Simulation summary

| compound | space group | system | theory | result |
|---|---|---|---|---|
| monoclinic ordered Zr0.25Ti1.75C | Pm, No. 6 | neutral Ti vacancy (site 5 of 5), 36-atom host supercell | LDA | average DOS within approximately ±0.4 eV of the Fermi level 0.682 states/eV per atom |
| BeZnSeTe | Pmm2 | neutral Te vacancy, 32-atom cell | PBEsol0 | calculated maximum gap around the Fermi energy 2.966 eV; calculated E_LUMO − E_HOMO 2.966 eV |
| monoclinic BaCoTe2O8 (100) | C2/m, No. 12 | d_slab = 4.2 Å | PET-OMat-S (machine-learned potential) | surface energy γ 0.7 J/m² |
| orthorhombic Ga3Al3P2As4 | Pmm2, No. 25 | Ge incorporated on the Ga sublattice (next to 3 As and 1 P), site fraction 1/6 | r2SCAN | unit-cell parameter a 3.971 Å; c-axis lattice parameter 5.602 Å; ⟨dNN⟩ (dopant site, 4-fold coordination) 2.502 Å; per-atom volume change ΔV/V0 0.982 % |